PBEsol run on InAl2P2As [P63mc], (10-10) surface, 10.4 Å film finished: electron affinity = 4.05 eV
r2SCAN run on MgTiN2 (10-10) surface [R-3m], 3.5 Å slab finished: electron affinity = 3.02 eV
HSE06 run on NiPt7Sn8 [P-3m1] (remark: doubtful: it includes the strain energy of another functional's geometry) finished: energy of mixing from PtSn and NiSn in the P63/mmc structure = -1.001 meV/atom
BLYP run on Be2Ge2PAs3 [C2], B_{Ge} defect, 1-in-8 replacement (remark: doubtful: it includes the strain energy of another functional's geometry) finished: substitution energy = 0.99 eV